Calculated properties

Formula & System & Functional & Remark & Result \\
\hline
MoOCl$_{4}$* → MoCl$_{4}$* + O* on Mo(321) precovered with 7.2 CH$_{3}$/nm² & 1.11 nm² cell & r2SCAN+rVV10//rev-vdW-DF2 & the same calculation in rev-vdW-DF2 missed its lab check on clean surfaces' barriers; the layer rearranges into a higher form than its reference, and a lower one may exist; the barrier may be too high, as the path starts above the reactants' lowest state; the search may have missed a lower arrangement of the layer & activation energy from the adsorbed reactant 1.64 eV \\
the reaction RuCl4* → RuCl3* + Cl* on Ru(0001) precovered with 5.9 CH3 per nm² & 1.02 nm² cell & optB88-vdW//rev-vdW-DF2 & the same calculation in rev-vdW-DF2 missed its lab check on clean surfaces' barriers; the saddle has no imaginary mode on a rigid slab; the layer rearranges into a higher form than its reference, and a lower one may exist & activation energy from the adsorbed reactant 0.23 eV; apparent activation barrier, referenced to the gas-phase reactant -4.18 eV; ΔΔE_TS (covered − clean, each vs. gas phase) 1.59 eV \\
reaction ScCp2Cl* → ScCp2* + Cl* on Al/Sc-terminated Al3Sc(111) precovered with 3.4 CH3CH(CH2)CH3 per nm² & 2.03 nm² cell & optB88-vdW//rev-vdW-DF2 & the same calculation in rev-vdW-DF2 missed its lab check on clean surfaces' barriers; the barrier may be too high, as the path starts above the reactants' lowest state & activation energy from the adsorbed reactant 1.49 eV; apparent activation barrier, referenced to the gas-phase reactant 0.71 eV \\
dissociation of adsorbed H$_{2}$ into 2 H adatoms on the Al-terminated Ni$_{2}$Al$_{3}$(10$\bar{1}$1) surface & - & optB88-vdW//rev-vdW-DF2 & the same calculation in rev-vdW-DF2 missed its lab check & activation energy from the adsorbed reactant 0.26 eV; apparent activation barrier, referenced to the gas-phase reactant 0.20 eV \\
Ir(CH$_{2}$CHCH$_{2}$)$_{3}$* → Ir(CH$_{2}$CHCH$_{2}$)$_{2}$(CH$_{2}$CCH$_{2}$)* + H* on Ir(111) precovered with 3.1 CH$_{2}$CHCH$_{2}$/nm² & 1.61 nm² cell & optB88-vdW//rev-vdW-DF2 & the same calculation in rev-vdW-DF2 missed its lab check on clean surfaces' barriers & activation energy from the adsorbed reactant 0.73 eV \\
reaction Rh(acac)(cod)* → Rh(cod)* + acac* on Rh(211) precovered with 4.5 Si per nm² & 1.78 nm² cell, acac: acetylacetonate, cod: 1,5-cyclooctadiene & RPBE//rev-vdW-DF2 & only an estimate, as no saddle converged & activation energy from the adsorbed reactant 0.38 eV; apparent activation barrier, referenced to the gas-phase reactant 0.18 eV \\
reaction Ru(chd)(CO)3* → Ru(chd)(CO)2* + CO* on Al-terminated RuAl(100) precovered with 1.9 CH3CH(CH2)CH3 per nm² & 1.61 nm² cell, chd: 1,3-cyclohexadiene & r2SCAN+rVV10//rev-vdW-DF2 & the same calculation in rev-vdW-DF2 missed its lab check on clean surfaces' barriers; DFT didn't follow the whole path & activation energy from the adsorbed reactant 0.34 eV; ΔΔE_TS (covered − clean, each vs. gas phase) -0.19 eV \\
TaF$_{5}$(a) → TaF$_{4}$(a) + F(a) on Al-terminated Al$_{3}$Ta(110) predosed to a coverage of 17.2 H atoms/nm² & 1.4 nm² cell & rev-vdW-DF2 & this method missed its lab check on clean surfaces' barriers; the surface itself rearranges; the search may have missed a lower arrangement of the layer; may include a further rebuilding of the surface & activation energy from the adsorbed reactant 0.62 eV \\
reaction HfH(NH2)CpCl* → HfHCpCl* + NH2* on Hf/N-terminated HfN(100) & - & rev-vdW-DF2 & this method missed its lab check & activation energy from the adsorbed reactant 0.87 eV \\
elementary step *CH$_{3}$OH → *CH$_{2}$OH + *H on tetragonal-phase MoSi$_{2}$(110) with mixed Mo/Si termination & - & optB88-vdW//rev-vdW-DF2 & the same calculation in rev-vdW-DF2 missed its lab check; the barrier may be too low, as DFT didn't follow the whole path & activation energy from the adsorbed reactant 1.36 eV; apparent activation barrier, referenced to the gas-phase reactant 0.46 eV \\
HCO(ads) → CH(ads) + O(ads) on HfSi(210) (Si termination, b < c < a setting) & - & optB88-vdW//rev-vdW-DF2 & the same calculation in rev-vdW-DF2 missed its lab check & activation energy from the adsorbed reactant 0.62 eV \\
reaction Cu(P(CH3)3)(acac)* → Cu(acac)* + P(CH3)3* on Al-terminated θ-CuAl2(001) precovered with 1.6 acac per nm² & 1.83 nm² cell, acac: acetylacetonate & rev-vdW-DF2 & this method missed its lab check on clean surfaces' barriers; the surface itself rearranges; an adsorbed state may be short-lived; it may split as it lands; the saddle has no imaginary mode on a rigid slab & activation energy from the adsorbed reactant 0.73 eV \\